r²SCAN predicts that an O atom (neighbours Zn at 1.87 Å (which has 4 O), Zn at 1.94 Å (5 O), Zn at 2.01 Å (5 O), Ga at 2.06 Å (4 O); 3.72 Å from the defect) at interstitial H (charge -1; as H on metal; nearest metals Ga at 1.7 Å, In at 2.3 Å, Ga at 2.5 Å, Ga at 2.6 Å and Zn at 3.1 Å) in amorphous InGaZnO4 (cooled at 270 K/ps) (remark: not checked against measurements; a learned potential made the glass; usually not the lowest form at this charge; without the cell's charged background, about 0.2 eV higher per unit of positive charge; with the core hole its sign may differ) has an initial-state chemical shift of the O 1s binding energy from its mean in the defect-free film of -0.18 eV and an initial-state ΔBE(O 1s) vs. the same atom without the defect of -0.65 eV.
ωB97M-V//r2SCAN+rVV10 with a CCSD(T) cluster correction predicts that the reaction O-SiCl3* + H2O + H2O → O-SiCl2(OH)* + HCl + H2O (co-reactant's ligand exchange; following O-H* + SiCl4 → O-SiCl3* + HCl; the grafted Si is bonded to one O of the surface) on α-cristobalite SiO2(101) terminated by 4.9 non-geminal single silanol groups per nm² (surface cell area 1.63 nm²) (remark: r2SCAN+rVV10 missed its lab check on barriers; a higher saddle may lie on the way) has a transition-state energy relative to the adsorbed state of 0.76 eV, an apparent barrier referenced to separated reactants of -0.60 eV, a reverse reaction barrier measured from an intermediate of 0.53 eV and an Ea,overall incl. desorption (largest energy increase from any state to a later one) of 1.21 eV.
PBE0-D3(BJ)//ωB97X-D3(BJ) gives Br atom loss from gaseous RuCl3Br to form RuCl3 (remark: not checked against measurements; a ground state's spin is unsure) an energy required to break the bond at T = 0 K of 1.98 eV.
r2SCAN ΔSCF on r2SCAN+rVV10 geometries gives an F atom (bonded to Si of the surface) of reacted SiF4 (split into F3Si (on Si) and F (on Si)) on pristine p(2×2)-reconstructed Si(100) with buckled dimers (surface concentration Γ = 0.85 nm⁻²) (remark: its lab check passed, but had no case like this; other products may be lower) a F 1s core-level binding energy (CLBE, from the surface's pre-adsorption vacuum level, aligned to one measured peak) of 690.51 eV.
dielectric-dependent range-separated hybrid r2SCAN gives Al adatom on a freestanding 2H-MoSe2 monolayer (remark: a charge is only barely stable) a stable defect charge q (EF = midgap) of 1 e, a maximum stable defect charge q_max of 1 e and a lower end of the range of stable charges of -1 e.
LAK gives spinel CuZr2S4 (r2SCAN-optimized geometry) a vF (Fermi-surface average) of 4.45 ×10⁵ m/s.
r²SCAN predicts that HfO2 (polar orthorhombic Pca2₁) doped with Mg on 3.12% of the cation sublattice and charge-balanced by vacancies on 1.56% of O sites (single-domain (111) epitaxial film at -3% in-plane biaxial strain, single Hf31MgO63 SQS, 1 ∥ long axis, 3 ∥ polarization defined relative to the fluorite phase) (remark: not checked against measurements) has an elastic stiffness C11 of 443 GPa, an elastic stiffness C22 of 428 GPa, an elastic stiffness C33 of 415 GPa, an elastic stiffness C23 of 147 GPa, an elastic stiffness C13 of 144 GPa and an elastic stiffness C12 of 184 GPa.
r2SCAN+rVV10 gives F on Te's site in free-standing monolayer 2H-WTe2 (remark: such values missed their lab check) a double acceptor level (-/2-) above Ev of 1.75 eV, a double acceptor level (-/2-) below Ec of -0.58 eV and a CTL (-1/-2) w.r.t. vacuum of -3.13 eV.
r²SCAN gives the 11 O atoms (those within 4 Å of the defect) at an O vacancy holding one H (charge -1; as H on metal; the missing O was bonded to 3 In; nearest metals In at 2.1 Å, In at 2.1 Å, In at 3.1 Å, In at 3.6 Å and Ga at 3.7 Å) in amorphous oxide with a metal composition of In:Ga:Zn = 10:1:1 (remark: not checked against measurements; a learned potential made the glass; it may ionize in a larger cell; metals trap two of the electrons, and in HSE06 such forms are almost never as stable as charge +1; includes a lasting rearrangement of the glass; without the cell's charged background, about 0.2 eV higher per unit of positive charge) a site-averaged initial-state O 1s CLBE shift relative to the same sites without the defect of -0.07 eV.
r2SCAN+rVV10 predicts that the reaction Al* + 3 F* + 3 Si(CH3)3(OCH3)(g) → Al vacancy + Al(OCH3)3(g) + 3 SiF(CH3)3(g) at a top Al atom (originally bonded to 2 O and 2 F) on amorphous Al2O3 with 7.2 F per nm² (1.11 nm² cell) (remark: this method missed its lab check on which materials etch; one patch of a glass that a learned potential made; the surface is metastable, as it has a lower form) has a ΔE_rxn per atom removed (overall reaction) of 3.24 eV.
DD-RSH-CAM gives Si at an interstitial site (Si_{i}) in zinc-blende BP (space group F-43m) (remark: a lower state may be missing; this method missed its lab check) a transition level (2+/0) above Ev of 0.81 eV and a transition level (2+/0) below Ec of 1.14 eV.
ωB97M-V//ωB97X-D3(BJ) gives bond scission in a free IrF(CO) molecule to form IrF and CO (remark: not checked against measurements; includes a large, rough spin-orbit shift) an energy required to break the bond at T = 0 K of 2.55 eV.